Calculated properties

zirconium gallium carbide (Zr4GaC3) [P63/mmc] by PBEsol -> N(E) within ~0.4 eV of EF 0.245 states/eV per atom
iron gold antimonide (FeAuSb4) [P21/c], substitutional palladium impurity at the gold site, on 1 of 4 sublattice sites by r2SCAN -> N(E) within ~0.4 eV of EF 0.496 states/eV per atom
Hf3S2SeTe3 [Cm], neutral hafnium vacancy (next to 3 S, 2 Se and 1 Te), 27-atom supercell by HSE06+D3(BJ) (remark: doubtful: the cell, or its vacuum, may be too small for this result) -> N(E) within ~0.4 eV of EF 0.010 states/eV per atom
Ti [P6/mmm] by r2SCAN -> N(E) within ~0.4 eV of EF 1.021 states/eV per atom
YbPdTl intermetallic [P31m], substitutional gallium impurity at the thallium site, on 1 of 9 sublattice sites by HISS -> N(E) within ~0.4 eV of EF 0.374 states/eV per atom
Hf4CuZn [P4/mmm], Pt substituting for Cu, 1 in 4 by r2SCAN -> N(E) within ~0.4 eV of EF 0.587 states/eV per atom
TaNb14Sn [P4/mmm], neutral Nb vacancy (site 4 of 5), 32-atom cell by r2SCAN -> N(E) within ~0.4 eV of EF 1.021 states/eV per atom
hafnium telluride (Hf2Te3) [R-3], substitutional phosphorus impurity at the tellurium site, on 1 of 18 sublattice sites by HSE06 -> N(E) within ~0.4 eV of EF 0.351 states/eV per atom
strontium titanium gallium oxide (Sr2TiGaO6) [Fm-3m], neutral oxygen vacancy, 30-atom supercell by HSE06 (remark: doubtful: the average over energy may be far from the value at the Fermi level itself, and can even change the other way) -> N(E) within ~0.4 eV of EF 0.264 states/eV per atom
WCr4Al [F-43m], neutral W vacancy, 24-atom cell by r2SCAN -> N(E) within ~0.4 eV of EF 0.737 states/eV per atom
Fe4MnSi7 [C2/m], far pair by HSE06 -> N(E) within ~0.4 eV of EF 0.144 states/eV per atom, degree of spin polarisation around EF 25.92 %, cell spin magnetic moment 7.936 μB, maximum atom-resolved spin moment 3.891 μB
Pd (palladium), substitutional antimony dopant, on 1 of 27 sublattice sites by LDA -> N(E) within ~0.4 eV of EF 1.439 states/eV per atom
La2RhSe [R-3m], S substituting for Se, 1 in 7 by r2SCAN -> N(E) within ~0.4 eV of EF 0.526 states/eV per atom
FeCoNiAl intermetallic [F-43m] by MGGAC -> N(E) within ~0.4 eV of EF 0.591 states/eV per atom, degree of spin polarisation around EF -56.25 %, maximum atom-resolved spin moment 3.195 μB
Sn6GeSi5 [Pm], neutral Si-on-Sn antisite (site 5 of 6), 24-atom cell by r2SCAN -> N(E) within ~0.4 eV of EF 0.049 states/eV per atom
NiAl2 intermetallic [I4/mmm], substitutional zinc impurity at the aluminum site (10-fold site), on 1 of 20 sublattice sites by LDA -> N(E) within ~0.4 eV of EF 0.397 states/eV per atom
TaVFe [P4/nbm] by HSE12 -> N(E) within ~0.4 eV of EF 0.520 states/eV per atom
NbMn4In intermetallic [F-43m] by HSE12 -> N(E) within ~0.4 eV of EF 0.275 states/eV per atom, degree of spin polarisation around EF 7.98 %, maximum atom-resolved spin moment 3.806 μB
NbWAl6 intermetallic [C2/m], neutral aluminum vacancy (next to 8 Al, 2 Nb and 2 W), 24-atom supercell by PBEsol -> N(E) within ~0.4 eV of EF 0.206 states/eV per atom
CoPd5 intermetallic [R32], substitutional copper impurity at the cobalt site, on 1 of 4 sublattice sites by optB88-vdW -> N(E) within ~0.4 eV of EF 1.438 states/eV per atom, degree of spin polarisation around EF -41.75 %, cell spin magnetic moment 12.57 μB, maximum atom-resolved spin moment 2.124 μB
CuGa2Te4 [I-42m] by r2SCAN -> N(E) within ~0.4 eV of EF 0.427 states/eV per atom
yttrium oxide (Y3O) [P6322], neutral native oxygen interstitial, 24-atom supercell by rMGGAC -> N(E) within ~0.4 eV of EF 1.013 states/eV per atom
Sc3AsTe3 [P21/m], neutral arsenic vacancy, 28-atom supercell by HSE06 -> N(E) within ~0.4 eV of EF 0.192 states/eV per atom
V6IrAl [Pm-3], Ag substituting for Ir, 1 in 4 by r2SCAN -> N(E) within ~0.4 eV of EF 0.989 states/eV per atom
Ba9In4 [P-1], neutral In vacancy, 26-atom cell by r²SCAN+SOC -> N(E) within ~0.4 eV of EF 1.055 states/eV per atom
MgPd2Cu intermetallic [P4/mmm], neutral boron interstitial, 32-atom supercell by HSE06 -> N(E) within ~0.4 eV of EF 0.197 states/eV per atom
Sc6Ge2PS3 [P-1], substitutional oxygen impurity at the sulfur site (site 1 of 2), on 1 of 9 sublattice sites by LDA -> N(E) within ~0.4 eV of EF 0.289 states/eV per atom
BaPt2Ga2 intermetallic [I4/mmm], neutral gallium vacancy, 25-atom supercell by PBEsol -> N(E) within ~0.4 eV of EF 0.510 states/eV per atom
Sc2Zr3N4 [P-3m1], In substituting for Sc, 1 in 8 by PBEsol -> N(E) within ~0.4 eV of EF 0.395 states/eV per atom
Ti4Nb4Si5Ge3 [Pm], neutral Nb vacancy (next to 4 Ge, 2 Nb, 4 Si and 2 Ti), 32-atom cell by r²SCAN+SOC -> N(E) within ~0.4 eV of EF 0.571 states/eV per atom
barium zinc nitride (Ba4Zn4N) [I4/mmm], substitutional strontium impurity at the barium site, on 1 of 16 sublattice sites by HSE06 -> N(E) within ~0.4 eV of EF 0.621 states/eV per atom
Ti2AlC MAX phase [P63/mmc], substitutional antimony impurity at the aluminum site, on 1 of 8 sublattice sites by r2SCAN -> N(E) within ~0.4 eV of EF 0.359 states/eV per atom